Computed values

F-43m HoNiSb(100) on Cmcm CaPtO3(011) by r²SCAN+rVV10 -> work per unit area to separate the interface into two free surfaces 2.66 J/m², shortest interatomic distance across the interface 1.95 Å, dipole potential step across the interface -1.53 eV
Ag2ZnSiO4(010) (Pc) with an AlInN2(110) (Pmc21) [wurtzite (10-10)] overlayer by r²SCAN+rVV10 -> work per unit area to separate the interface into two free surfaces 2.51 J/m², shortest interatomic distance across the interface 1.80 Å, dipole potential step across the interface -0.38 eV
PbSe(100) (Fm-3m) with a Na(100) (Im-3m) overlayer by r²SCAN+rVV10 (remark: this method failed a lab check: work of separation) -> work per unit area to separate the interface into two free surfaces 0.58 J/m²
I41/amd ScVO4(101) on F-43m GaP(110) by r²SCAN+rVV10 -> work per unit area to separate the interface into two free surfaces 0.66 J/m², shortest interatomic distance across the interface 2.01 Å, dipole potential step across the interface -0.95 eV